r2SCAN predicts that monoclinic Au₂Ca₅ (C2/c) has an E_form of -0.57 eV per atom.

r2SCAN predicts that rhombohedral Ru₃CoY₂ (R-3m) has an E_form of -0.26 eV per atom.

r2SCAN+rVV10 gives α-Ga₂O₃ (R-3c) an E_form of -2.14 eV per atom. When Ga2O3 (monoclinic, C2/m) is measured, the formation enthalpy is -1089.1 kJ/mol, or -2.2576 eV/atom (298 K).

r2SCAN+rVV10 predicts that orthorhombic Bi₄In₄K₃ (Immm) has an E_form of -0.31 eV per atom.